Simulation summary

amorphous HfO2 with 6.7 OH per nm², diethylzinc adsorbed on a full inhibitor layer of butanethiol (bound by BuSH + OH* → C4H9S* + H2O; 3.3 per nm²), less one molecule per cell,, 1.19 nm² cell, gas at 10 Pa
functional: transition-state theory on ωB97M-V//r²SCAN+rVV10
remark: not checked against measurements; one patch of a glass that a learned potential made; with estimated vibrations
common logarithm of the fraction of sites occupied by the intact molecule at equilibrium at 250 °C, disregarding reactions: -6.0

hydroxylated monoclinic ZrO2(-111) with 4.5 bridging OH nm⁻², reaction O-[C3H9Si]* + HfCl4 → O-HfCl3* + [C3H9Si]Cl at a full inhibitor layer of (dimethylamino)trimethylsilane (bound by SiMe3(NMe2) + H* → SiC3H9* + C2H7N; 3.0 per nm²), surface cell area 1.33 nm², p = 10 Pa
functional: transition-state theory on HSE06-D3(BJ)//r²SCAN+rVV10
remark: not checked against measurements; from a constrained structure, not a true saddle; the top may be a constrained point on the way into the layer; with estimated vibrations
Arrhenius activation energy E_a with the adsorbed state as initial state, T = 250 °C: 0.78 eV
log10 of the rate constant from the adsorbed state in s⁻¹ at 250 °C: 3.0
base-10 logarithm of the reactive sticking coefficient, 250 °C: -10.0